DFT results

The Sr vacancy in Al3Sr3Ge2SbO14 (P321, no. 150) was studied in r2SCAN with HSE06 band edges (remark: further charges may be stable), where its (−2/−1) level relative to the valence band maximum equals 2.16 eV and its (−2/−1) level's depth below the conduction band minimum equals 3.31 eV.

The vacancy–C complex (V_{Ge}–C_{Si}) in zincblende SiGe (ordered mixed crystal) was studied in r²SCAN (remark: C_Si–v_Ge(+1) can rearrange into a lower defect; C_Si–v_Ge(0) can rearrange into a lower defect; at or just beyond a band edge in HSE06), where its (0/+1) level relative to the valence band maximum equals -0.05 eV.